First-principles data

* Ga-Zn-O in the amorphous phase (Ga:Zn at. ratio 2:1), O atom (bonded to 3 Ga at 1.84 to 1.95 Å) (the lower in coupling of 2 such), pristine structure from quench run 4: HSE06 on r2SCAN geometries (remark: such values missed their lab check; a learned potential made the glass) oxygen-17 quadrupolar coupling C_Q 5.76 MHz
* cubic scandia, defect pair of an aluminum substitutional on scandium and a fluorine substitutional on oxygen, charge -1, C1 symmetry, atom: the defect's F, with 1 Al, 3 Sc and 3 O as neighbours: DFT-r2SCAN Einstein wavenumber ν̃_E in the stiffest direction with the remaining atoms held fixed 413 cm-1, Einstein-oscillator wavenumber ν̃_E for one atom vibrating along its second-stiffest axis in an otherwise rigid lattice 292 cm-1, single-atom vibrational frequency in the softest direction with all other atoms frozen 263 cm-1
* indium gallium zinc oxide (space group R3m), manganese substitutional on zinc, modeled as ordered, net defect charge +3 e, N↑ − N↓ = 2: DFT-PBEsol (remark: its small supercell probably lowers the symmetry) Mn–O interatomic distance (2 closest O neighbours) 1.72 Å, stretching force constant between manganese and each of its 2 nearest oxygen atoms 19.2 eV/Å², Mn–O distance (3rd nearest O atom) 1.74 Å, Mn–O stretching force constant for the 3rd nearest O atom 17.8 eV/Å², Mn–O distance (4th nearest O atom) 1.80 Å, bond-stretching force constant k between Mn and its 4th closest O atom 9.6 eV/Å²
* wurtzite aluminum nitride, defect pair of a zirconium substitutional on aluminum and the hydrogen interstitial, charge -1, Cs symmetry, local vibrational mode: the 2nd highest of 3: HSE06 at r2SCAN's lattice mode frequency (harmonic) 1526 cm-1
* 2H-MoS2 (P63/mmc) with Cl on 1% of the S sites (3.7×10²⁰ cm⁻³), bulk layered crystal, periodic array of neutral dopants, at the undoped r2SCAN+rVV10 lattice, site symmetry m, no spin-orbit coupling: TASK on r2SCAN+rVV10 geometries (remark: not checked against measurements; another form is close in energy, and other methods may prefer it; one dopant per cell can't show mixed charge states) host-band free-carrier density normalised to the dopant density 0.00
* Ta substituting for Si at the coincidence interface of tetragonal MoSi2(110) with Ti-terminated TiN(111), one solute atom per 0.71 nm², matched at 4:9 surface cells, rotated by 0.1°, TiN strained by 0.9% and 0.6%: RPBE (remark: the same calculation in r2SCAN missed its lab check; an idealized interface, with no sites tried inside the TiN; the conductor would break within itself first) solute-induced change in the work of separation per solute atom in the Rice-Wang model, solute on the MoSi2 side after fracture (negative = embrittling) -0.92 eV
* Ta at the Σ13 (320) symmetric tilt grain boundary about [001] in fcc Cu, most stable site, solute coverage of 1 atom per 0.69 nm²: DFT-r2SCAN shortest Ta-Cu distance from the solute 2.68 Å, Bader charge of solute Ta 1.23 e, Voronoi volume V_V of solute Ta 14.1 Å^3
* RuTi (space group Pm-3m), zirconium substitutional on titanium, chemical-potential range limited by precipitation of the pure elements or by vacancies forming spontaneously, without other compounds as competing phases: PBEsol on r2SCAN geometries (remark: not checked against measurements) Zr impurity formation energy in the Ru-rich limit, referenced to bulk Zr -0.90 eV, Zr impurity formation energy in the Ti-rich limit, referenced to bulk Zr 0.60 eV
* bare Mo(110), band of the antisymmetric deformation of CH3 bonded to Al (mixed with the antisymmetric deformation of CH3 bonded to Al and Mo; 2 modes per cell) at the reacting site after the step AlMe3 → AlMe2* + Me*, 1.1 nm² cell: r2SCAN+rVV10 (remark: the product may have lower forms) relative contribution of the named vibration to the band 74 %
* zircon (ZrSiO4), defect pair of a phosphorus substitutional on silicon and a missing silicon atom, q = 0, point group Cs: RPBE at r2SCAN's lattice average P–O bond length over 4 bonds to the defect P 1.552 Å, O–O bond length at the defect 1.325 Å
* dissociation of adsorbed RhCl(PF3) into adsorbed Rh(PF3) and Cl on Rh(100): harmonic transition-state theory on optB88-vdW//rev-vdW-DF2 (remark: the same calculation in rev-vdW-DF2 missed its lab check on barriers) log₁₀ of the forward rate constant k_f (s⁻¹) at 200 °C 11.4, log₁₀ of the forward rate constant k_f (s⁻¹) at 300 °C 11.5, log₁₀ of the forward rate constant k_f (s⁻¹) at 400 °C 11.6
* SiH3SiHSiH3/Ti5Si3(0001) with mixed Si/Ti termination: rev-vdW-DF2 (remark: the program warned about an electronic state) work function change upon adsorption at one adsorbate per 1.44 nm² -0.21 eV, highest adsorbate normal-mode frequency (harmonic approximation) 2164 cm-1
* cadmium selenide (space group P6_3mc), (0001) intrinsic stacking fault of type I2 with an Cu interstitial, q = +1: r2SCAN (VASP) (remark: not checked against measurements; uncertain by about 0.01 eV from the potential step across the fault) minimum segregation energy over sites in the planar fault, for the side of the polar fault on which the defect has the lower energy, negative if bound to the fault 0.001 eV
* α-In2Se3-like Al2Se3 homobilayer in AcBbA BcCaB registry (bottom layer tetrahedral side up, top layer tetrahedral side down), registry given bottom first, anions in caps: rev-vdW-DF2 (remark: not checked against measurements; sensitive to the choice of valence shells) vertical separation between the closest atomic planes of neighboring layers 3.288 Å
* InGaZnO4:B (R3m) at a doping concentration of 7.7×10²⁰ cm⁻³ (6.25% of In replaced), layered host with Ga and Zn in separate planes, neutral periodic dopants, undoped r2SCAN lattice kept, Wyckoff site symmetry 3m, no SOC: TASK on r2SCAN geometries (remark: not checked against measurements; another form is close in energy, and other methods may prefer it) host-band free-carrier density normalised to the dopant density 0.00
* InF3(01-12) facet, reaction In* + PEt3(g) → In(PEt3)* at a top In atom (originally bonded to 6 F), cell area 1.17 nm²: r2SCAN+rVV10 (remark: not checked against measurements) reaction energy for uptake of the ligand -1.69 eV
* aqueous-phase H2O2 oxidation of the SiH2(SiH3)-SiH3 cluster model of Si at its Si-Si bond, no further explicit waters, etchant at 1 mol/L, one-step oxidation: LC-ωPBE-D3(BJ)/SMD//B3LYP-D4 (remark: this method missed its lab check; the change with temperature is unreliable) log10 of the pseudo-first-order Eyring rate constant per bond in s⁻¹ at 80 °C and 1 mol/L etchant -13.7
* clean Pt(111), surface Pt atom (bonded to 9 Pt, and to Cl of the adsorbate; level with the adsorbate-free surface's top heavy atom; one of 4 alike) beside the adsorbed product of the step BCl3 → BCl2* + Cl*, 0.94 nm⁻² coverage: PBEsol ΔSCF on r2SCAN+rVV10 geometries (remark: its lab check passed, but had no case like this; the program warned about the relaxation's electronic state; the product may have lower forms) BE(Pt 4f7/2) relative to the Fermi edge with single-line experimental calibration 70.98 eV, platinum 4f7/2 core-electron binding energy shift (ΔCEBE) from the same level in the substrate -0.08 eV
* theta-Al2O3 (space group C2/m), vacancy of Al next to interstitial H, charge -1, spin 1/2, on the Al site with 4 O at a mean 1.77 Å, about Cs symmetry, nucleus: Al with 6 O at 1.85 to 2.04 Å, 1.89 Å from the atom with the most spin, mean of 2 alike: r2SCAN on HSE06 geometries ²⁷Al quadrupolar coupling constant 3.22 MHz, Voronoi spin population of the atom -0.006 electrons
* aqueous cleavage of the Si-H bond of Si-H at a corner of a ten-atom cage cut from silicon and capped with H, as on a (111) face (a cluster model of silicon) by water (helped by NH3), 3 additional explicit waters, etchant concentration 1 mol/L, associative mechanism, alternative to the lowest-energy path located: ωB97M-V/SMD//B3LYP-D4 (remark: this method missed its lab check) Gibbs free energy barrier at 25 °C (largest rise from the reactants or any preceding minimum) 123.7 kJ mol⁻¹
* amorphous In-Ga-Zn oxide (In:Ga:Zn = 1:4:1), Ga atom (with a share of the trapped electrons; neighbours O at 1.83, 1.90 and 1.91 Å; nearest metal In at 2.64 Å; 1.48 Å from the defect) at an O vacancy (charge 0; the missing O was bonded to 1 In, 1 Ga and 1 Zn; nearest metals Ga at 1.5 Å, In at 1.8 Å, Zn at 2.5 Å, Ga at 3.3 Å and Ga at 3.5 Å): HSE06 on r2SCAN geometries (remark: such values missed their lab check; a learned potential made the glass) C_Q(⁷¹Ga) -17.1 MHz, quadrupole asymmetry parameter η 0.51
* hydroxylated anatase-phase TiO2 (001), terminal OH site density 4.7 per nm², reaction O-Ti(OiPr)3* → O-TiH(OiPr)2* + Me2C=O (β-hydride elimination; following O-H* + Ti(OiPr)4 → O-Ti(OiPr)3* + iPrOH; the grafted Ti is bonded to one O and one OH of the surface), surface supercell of 1.28 nm²: rev-vdW-DF2//r2SCAN+rVV10 (remark: not checked against measurements) reaction energy with products at infinite separation 2.53 eV, reaction energy to separated products at the most favorable site found 2.04 eV, surface reaction energy excluding product desorption 1.94 eV, desorption energy of the gaseous product 0.59 eV
* a-InGaZnO (In:Ga:Zn = 3:2:1), In atom (bonded to 5 O and 1 H; to 6 O without the defect; 2.31 Å from the defect) at an O vacancy holding one H (charge +1; as H on metal; the missing O was bonded to 4 In; nearest metals In at 2.0 Å, In at 2.2 Å, In at 2.2 Å, In at 2.3 Å and Ga at 3.3 Å): DFT-r2SCAN (remark: not checked against measurements; a learned potential made the glass; without the cell's charged background, about 0.2 eV higher per unit of positive charge; with the core hole its sign may differ) In 1s BE shift (initial state only) vs. mean In BE of the defect-free film 0.49 eV, In 1s binding energy shift without final-state effects, relative to the same atom in the absence of the defect 0.39 eV
* interstitial B at the metastable form of the coincidence interface of RuAl(110) with O-terminated α-quartz SiO2(0001), most stable interstitial site that displaces no host atom, one solute atom per 1.26 nm², matched at 10:6 surface cells, rotated by 0°, SiO2 strained by 1.1% and -1%: DFT-r2SCAN (remark: not checked against measurements; an idealized interface, with no sites tried inside the SiO2; the partner has distorted; the clean interface may be only metastable; it's nearly two separate defects in one place; may depend strongly on the coverage; may not be fully relaxed; the host has moments that may be an artifact; the interface was relaxed in a higher electronic state) segregation energy, E_seg, with the solute at an interstitial site in bulk RuAl as reference (negative for attraction) -1.59 eV